First-principles data

We ran r2SCAN meta-GGA on ZrOs2Si2 [Pbca] and found that its shear modulus is 93 GPa and its E is 247 GPa. When Sr5Ga2Ge [I4/mcm] is calculated with r2SCAN meta-GGA, the heat of formation is -0.5 eV per atom. We ran r2SCAN meta-GGA on Ta21Se4S3 [C2/m] and found that its shear modulus is 63 GPa and its E is 161 GPa. When TaS2Br2 [C2/m] is calculated with r2SCAN meta-GGA, the heat of formation is -0.9 eV per atom. When Cd2ZnTeSe2 [P3m1] is calculated with r2SCAN meta-GGA, the ρ_calc is 5.54 g/cm³, the E_hull (compound itself excluded from the hull) is 72 meV atom⁻¹ and the cohesive energy is 2.48 eV per atom. When Y4Sc2O9 [C2/m] is calculated with r2SCAN meta-GGA, the magnetization M is 0.0 μB/atom. We ran r2SCAN meta-GGA on the (-131) face of TlDy15O23(O2) [P1] and found that its specific surface energy is 1.1 J/m2. We ran r2SCAN meta-GGA on CoAl3Si2O10 [Pca21] and found that its heat of formation is -2.9 eV per atom. When In2Mo3O12 [Pbcn] is calculated with HSE06 hybrid DFT, the calculated minimum direct band gap is 5.52 eV. We ran r2SCAN+rVV10 on Sc3RhS6 [C2/c] and found that its ρ_calc is 3.59 g/cm³, its E_hull (compound itself excluded from the hull) is 46 meV atom⁻¹ and its cohesive energy is 5.47 eV per atom. When Ta9TlGaTe4 [P4/mmm] is calculated with r2SCAN meta-GGA, the heat of formation is -0.1 eV per atom. We ran r2SCAN meta-GGA on TlPaO4 [I4_1/a] and found that its ρ_calc is 10.24 g/cm³ and its cohesive energy is 5.85 eV per atom. We ran the study of doping limits (r2SCAN, against HSE06's band edges) on InGa15N16 [I-43m] and found that its lowest Fermi level attainable by p-type doping, referenced to the VBM is -0.32 eV and its n-type Fermi-level pinning position below the conduction band edge is -1.15 eV. We ran r2SCANh on Cs2Au [P4_2/mnm] and found that its largest atom-resolved magnetic moment is 0.05 μB and its magnetic polarization J is 0.05 T. When the (102) surface of Mn2Rh3Bi [P4/nmm] is calculated with r2SCAN meta-GGA, the WF is 4.0 eV. When a dilute As solute in WSi [P4/nmm] is calculated with r2SCAN meta-GGA, the dissolution energy of arsenic is 0.35 eV, the solution enthalpy ΔH_sol of As at the solid solubility limit is 0.51 eV, the As-induced volume change per dopant atom is 2.7 Å^3 and the heat of solution at saturation minus that from the element is 0.16 eV.